According to RPBE//rev-vdW-DF2, decomposition of adsorbed MoO(OH)F2 to adsorbed MoOF2 and adsorbed OH on the Mo(110) surface (remark: the saddle has no imaginary mode on a rigid slab) has an activation energy (Ea) relative to the adsorbed reactant state of 0.53 eV.
According to r2SCAN+rVV10//rev-vdW-DF2, decomposition of adsorbed CHNC to adsorbed CH and adsorbed CN on the Ru(10-11) surface (remark: the same calculation in rev-vdW-DF2 missed its lab check) has an activation energy (Ea) relative to the adsorbed reactant state of 0.32 eV.
At the optB88-vdW//rev-vdW-DF2 level, the reaction CH2CHC* → CHCHC* + H* on Rh(111) (remark: the same calculation in rev-vdW-DF2 missed its lab check) shows an activation energy (Ea) relative to the adsorbed reactant state of 0.66 eV.
According to optB88-vdW//rev-vdW-DF2, decomposition of adsorbed CH2CH to adsorbed CH2 and adsorbed CH on the Ir(211) surface (remark: the same calculation in rev-vdW-DF2 missed its lab check) has an activation energy (Ea) relative to the adsorbed reactant state of 1.32 eV.